Computed values

barium copper palladium oxide (BaCu2PdO4) (Ama2, no. 40)
functional: MACE-MPA-0 (machine-learned potential)
V/N: 13 Å^3/atom

palladium telluride (Pd2Te3) (R-3c, no. 167), (10-11) face, d_slab = 5.8 Å
functional: DFT (PBEsol)
DOS near E_F (about ±0.2 eV): 0.666 states/eV per atom

gallium telluride (Ga7Te10) (R32, no. 155), I_Te (site 1 of 5), 1 out of 20
functional: r2SCAN meta-GGA
unit-cell parameter a: 14.61 Å
lattice parameter c: 18.16 Å
⟨d_NN⟩ (dopant site, 3-fold coordination): 2.892 Å
relative change in mean atomic volume: 1.054 %

Ba4Zn2In (R-3m), (10-11) surface, 9.8 Å film
functional: r²SCAN+SOC
DOS near E_F (about ±0.2 eV): 0.804 states/eV per atom

TaMo intermetallic, (001)-oriented film, ~11 Å thick ({110} of the parent cubic lattice), outermost Ta replaced by Nb
functional: DFT (PBEsol)
nearest-neighbor distance averaged over all atoms: 2.702 Å
thickness d from the bottommost to the topmost atom: 9.172 Å
first-neighbor distance from a substitutional site to the film's host atoms: 2.757 Å

RuPt3 (P4/mmm), (110) surface, 5.8 Å film
functional: DFT (PBEsol)
work function φ: 5.6 eV

indium gallium aluminum nitride (In4GaAlN6) (R3, no. 146), C_N (next to 4 In), 1 out of 12
functional: r2SCAN meta-GGA
substitution energy: 3.5 eV

In3GaAl2N6 (R3), B substituting for Ga, 1 in 4
functional: r²SCAN0
theoretical largest eigenvalue gap in the neighborhood of the Fermi level: 2.858 eV
theoretical energy of the lowest unoccupied state relative to the highest occupied state: 2.858 eV

calcium ruthenium germanide (CaRu4Ge6) (I-42m, no. 121)
functional: MACE-MPA-0 (machine-learned potential)
single-crystal elastic constant C44: 71.59 GPa
Poisson's ratio (Hill): 0.303
polycrystalline longitudinal sound velocity: 5.248 km s⁻¹
v_t (polycrystal): 2.791 km s⁻¹
θ_D from elastic constants: 353.7 K

Nb3Si2 (P4/mbm), Bi substituting for Si, 1 in 12
functional: HSE06 hybrid DFT
DOS near E_F (about ±0.4 eV): 0.453 states/eV per atom

ZnGeTe (P3m1, no. 156)
functional: HSE06 hybrid DFT
theoretical band gap E_g: 0.0 eV

ordered Mg0.4Cd0.6S (R-3m, no. 166), In_Cd (site 2 of 2), 1 out of 9
functional: AM05
remark: doubtful: it includes the strain energy of another functional's geometry
substitution energy: 0.2 eV

Pb2Sn2MgCdSe6 (C2)
functional: vdW-DF-cx
remark: doubtful: it includes the strain energy of another functional's geometry
mixing enthalpy with respect to Imm2 PbSnCdSe3 and Imm2 PbSnMgSe3: 0.224 meV per atom

LuB2C (100) surface (Pbam, no. 55), d_slab = 13.3 Å
functional: DFT-LDA
theoretical band gap E_g: 0.0 eV

cesium lithium sulfide (CsLiS) (P21/m, no. 11)
functional: HSE06 hybrid DFT
V/N: 35 Å^3/atom

ordered Si0.5Ge0.25Sn0.25 (Imm2, no. 44)
functional: HSE12s
DOS near E_F (about ±0.4 eV): 0.021 states/eV per atom

TiRuSi (Pnma), (010) surface, 7.9 Å film
functional: r²SCAN+D3(BJ)+SOC
work function φ: 4.6 eV

Ti2CSb (11-20) surface (R-3m, no. 166), d_slab = 4.8 Å
functional: SevenNet-l3i5 (machine-learned potential)
surface energy γ: 1.6 J/m²

magnesium copper phosphide (MgCuP) (P63mc, no. 186)
functional: PET-MAD-S 1.6+D3(BJ) (machine-learned potential)
Voigt–Reuss–Hill shear modulus: 44.41 GPa
Young's modulus (Voigt–Reuss–Hill average): 115.7 GPa
single-crystal elastic constant C11: 172.8 GPa
single-crystal elastic constant C12: 110.0 GPa
single-crystal elastic constant C13: 43.14 GPa
single-crystal elastic constant C33: 155.6 GPa

vanadium molybdenum boride (V2MoB4) (Immm, no. 71), (100) face, d_slab = 6.0 Å
functional: HSE06 hybrid DFT
DOS near E_F (about ±0.2 eV): 0.315 states/eV per atom

Mo3Cr (P4/mmm)
functional: OFR2
DOS near E_F (about ±0.4 eV): 0.715 states/eV per atom

AgI (P63mc), neutral I vacancy (site 1 of 2), 32-atom cell
functional: rVV10
remark: doubtful: the moment doesn't fit the electron count, so bands are partly filled on this k-mesh
total spin moment per cell: 0.556 Bohr magnetons
max. atomic spin moment m_s: 0.057 Bohr magnetons

strontium palladium copper boride (SrPd3CuB) (P6/mmm, no. 191), neutral V_Pd, 36 atoms per supercell
functional: HSE06 hybrid DFT
DOS near E_F (about ±0.4 eV): 0.255 states/eV per atom

Co3PtNi2 intermetallic, (001)-oriented film, ca. 10 Å thick, outermost cobalt exchanged for copper
functional: DFT (PBEsol)
theoretical band gap E_g: 0.0 eV